Calculated properties

compound; system; functional; remark; result
amorphous In-Ga-Zn-O (In:Ga:Zn = 3:1:2); "In atom (bonded to 6 O; 2.78 Å from the defect) at an O vacancy holding two H (charge +2; as one H on metal and a hydroxyl; the missing O was bonded to 4 In; nearest metals In at 2.1 Å, In at 2.3 Å, In at 2.3 Å, In at 2.6 Å and Ga at 3.5 Å)"; LAK on r2SCAN geometries; "such values missed their lab check, which had only other elements; a learned potential made the glass"; ¹¹⁵In quadrupolar coupling constant C_Q -346 MHz
hydroxylated (1̄11) surface of monoclinic ZrO₂ with 4.5 bridging OH groups per nm²; "band of the Hf-O stretch of O bonded to Hf and three Zr (mixed with the Zr-O stretch of O bonded to Hf and three Zr; Zr-O stretch of O bonded to Hf and Zr; one mode per cell) at the reacting site before the step O-H* + O-HfCl3* → (O)2HfCl2* + HCl (earlier: HfCl4 binds at O-H and loses Cl as HCl), 1.3 nm² per periodic cell"; DFT-PBEsol; "not checked against measurements; less sure, as it couples to atoms that were held; rough, from few k-points"; I_IR per cell (in-plane, x + y) 200 km/mol
third transition state in the aqueous cleavage of the Si-O bond of SiF3-OSn(OH)3 (a cluster model of a silicate of Sn) by water (helped by H3PO4); "3 further explicit waters, etchant at 1 mol/L, associative path; at this point: H transfer"; B3LYP-D4/C-PCM; -; "distance between the central Si and the leaving O 1.683 angstrom; imaginary frequency (absolute value) 662 cm⁻¹"
V_W near the a-HfO₂/1L-WS₂ interface; 3.1 Å into the monolayer WS2 from interface 2, at a site bonded to 6 S, Fermi level at the VBM of monolayer WS2, against bcc W; HSE06+D3(BJ); "one site in one model; includes a wider rearrangement of the stack; not converged with the cell's size; a hybrid's energy for a metal is a doubtful reference; not checked against measurements"; E_form(q = +3) 5.95 eV
a-InGaO (In:Ga = 1:5); "Ga atom (with a share of the trapped electrons; neighbours O at 1.88, 1.92 and 1.97 Å; nearest metal In at 2.64 Å; 1.49 Å from the defect) at an O vacancy (charge 0; the missing O was bonded to 1 In and 2 Ga; nearest metals In at 1.4 Å, Ga at 1.5 Å, Ga at 2.5 Å, In at 3.4 Å and Ga at 3.6 Å)"; DFT-r2SCAN; "such values missed their lab check; a learned potential made the glass"; "⁷¹Ga quadrupolar coupling constant C_Q -13.1 MHz; quadrupolar asymmetry 0.43"
interstitial H near the interfaces of the ZrO₂/SiO₂ stack on Si(001); 2.0 Å into the amorphous ZrO2 from interface 3, the second interface of SiO2 with ZrO2, bonded to 1 O at charge +1, bonded to 2 Zr at charge -1, Fermi level at the VBM of Si, against H2 molecules; DFT-HSE06; "one site in one model; not converged with the cell's size; its depth differs with its charge; not checked against measurements"; E_form(q = -1) 0.84 eV
Sc single atom on free-standing 1L 1T-PtSe₂ with one V_Pt; -; r2SCAN+rVV10; "this method missed its lab check; may not be converged; the atom pulls one of the sheet's from its place"; "energy at the top of the pass-through barrier, relative to the atom far from the sheet -5.87 eV; transition-state energy for passing through the sheet, relative to bulk Sc -1.67 eV; ΔE_TS for passing through the sheet (ref. adatom on pristine sheet) -1.42 eV"
amorphous In-Ga-Zn oxide (In:Ga:Zn = 1:3:2); "Ga atom (neighbours O at 1.85, 1.86, 1.88, 1.89 and 2.33 Å; nearest metal Ga at 2.89 Å), defect-free, quenched sample 8"; HSE06 ΔSCF on r2SCAN geometries; "not checked against measurements; a learned potential made the glass"; ΔE_B(Ga 2p) with respect to the pristine-film Ga average -0.07 eV
the reaction CH3CCH2* → CH2CCH2* + H* on Hf/N-terminated HfN(100); -; harmonic transition-state theory on rev-vdW-DF2; this method missed its lab check on barriers; "log10 of the rate constant of the forward reaction in s⁻¹ at 200 °C 4.1; log10 of the rate constant of the forward reaction in s⁻¹ at 300 °C 5.5; log10 of the rate constant of the forward reaction in s⁻¹ at 400 °C 6.4; log₁₀(k_−1/s⁻¹), reverse step, per site with θ = 1 for each reacting adsorbate, T = 300 °C 4.2"
a 3-atom Fe cluster on Ag(111); lowest flat-lying form; r2SCAN+rVV10; -; "d_min(Fe-Fe) in the cluster 2.32 angstrom; closest contact with a surface Ag atom 2.64 angstrom; Σq_Bader over the cluster atoms 0.69 e; net spin magnetisation of the cluster by Hirshfeld partitioning 10.2 μ_B; adhesion energy of the cluster to the support, without cluster relaxation energy (positive = attractive) 4.93 eV"
hydroxylated anatase TiO2(001), with 4.7 terminal OH per nm²; recoil ejection of O from the surface, O knocked outward at 0° to the surface normal, starting 1.62 Å below the highest atom, 2 O-Ti bonds to the substrate, 1.28 nm² supercell at 0 K; DFT-r2SCAN; not checked against measurements; vertical dissociation energy for removing a neutral oxygen atom at fixed geometry 8.83 eV
an N vacancy near the interface of SiO2 on the polar faces of GaN; 0.7 Å into the GaN from interface 2, the N face, (000-1), of GaN against SiO2, at a site bonded to 3 Ga + 1 Si; DFT-HSE06; "one site in one model; one charge is only metastable; the defect moves or rebonds away from this site; this method missed its lab check; includes rebonding"; "E_T,vert(0→+1) − E_V(GaN) 1.67 eV; relaxation energy after the vertical transition from charge 0 to +1 2.70 eV; mass-weighted atomic displacement on charge capture or emission, ΔQ (+1/0) 10.0 amu^½ Å"
monoclinic (P21/c) Hf0.75Zr0.25O2 with Ca on 3.12% of the cation sites and compensating vacancies on 1.56% of the O sites; stress-free, one quasi-random Hf23Zr8CaO63 cell; DFT-r2SCAN; not checked against measurements; "shortest lattice parameter of the pseudocubic cell 5.136 angstrom; intermediate pseudocubic lattice parameter 5.196 angstrom; largest of the three pseudocubic cell lengths 5.313 angstrom"
low quartz (silicon dioxide); S substituting for O neighboring Zr substituting for Si, in the q = +2 charge state; DFT-r2SCAN; such values missed their lab check; "O 1s XPS binding energy shift from the pristine host (initial-state approximation, one atom 3.5 Å away from the defect center) 3.11 eV; O 1s XPS binding energy shift from the pristine host (initial-state approximation, one atom 3.6 Å away from the defect center) 1.49 eV; O 1s XPS binding energy shift from the pristine host (initial-state approximation, one atom 3.7 Å away from the defect center) 1.27 eV; O 1s XPS binding energy shift from the pristine host (initial-state approximation, one atom 3.9 Å away from the defect center) 1.57 eV; O 1s XPS binding energy shift from the pristine host (initial-state approximation, one atom 4.0 Å away from the defect center) 3.02 eV; O 1s binding energy shift from the defect-free crystal in the initial-state approximation, for one atom 4.1 Å from the defect centre (lower value of 2 site types at this distance) 1.02 eV"
corundum (aluminium oxide); Ru substituting for Al, charge +1, spin 1, about C1 symmetry, nucleus: O with 3 Al at 1.88 to 2.05 Å and 1 Ru at 1.99 Å, 1.99 Å from the atom with the most spin; r2SCAN on HSE06 geometries; in a test radical the isotropic part was over 25% off the all-electron value; "¹⁷O hyperfine coupling (A_xx + A_yy + A_zz)/3 -3.11 MHz; anisotropic part b of the ¹⁷O hyperfine interaction (A∥ = a_iso + 2b) -3.84 MHz"
intermediate of the gas-phase ligand exchange Rh(C2H4)2(acac) + GeH4 → RhH(C2H4)2 + GeH3OC(CH3)(CHC(CH3)(O)); "singlet, whose only reacting bonds are the old Rh-O and the new Rh-H; acac: acetylacetonate"; r2SCAN-D4//ωB97X-D3(BJ); not checked against measurements; enthalpy at 298 K with respect to the infinitely separated reactants -10.3 kJ/mol